Cu-Hg compound Cu₇Hg₆ (I4̄3m) by r2SCAN -> shear modulus μ 12.6 GPa, Young's modulus 35.8 GPa
zinc rhenium nitride (ZnReN₃) (R3c) by r2SCAN -> cell volume per atom 10.9 A^3/atom
HfPo2O6 (Immm) by HSE06 -> computed smallest direct band-gap energy Eg,dir 3.44 eV, bandgap calculated with spin–orbit coupling (SOC) 2.44 eV, density 10.32 g/cm³, energy relative to the most stable decomposition products 109 meV atom⁻¹
Ti3W (P63/mmc) by r2SCAN -> formation energy from the elements 0.20 eV per atom